DFT results

[r²SCAN+rVV10] hydroxylated monoclinic HfO2(-111) surface (2.3 terminal OH/nm², 2.3 bridging OH/nm²), surface O atom (bonded to 2 Hf, and to Al of the adsorbate; 0.7 Å below the adsorbate-free surface's top heavy atom) beside the adsorbed product of the step O-H* + AlMe3 → O-AlMe2* + CH4, adsorbed at a surface density of 0.76 × 10¹⁴ per cm² (remark: the product may have lower forms): smallest bond length d(O–Hf) = 2.04 Å, d_max(O–Hf) = 2.12 Å, bond length between surface O and adsorbate Al = 1.77 Å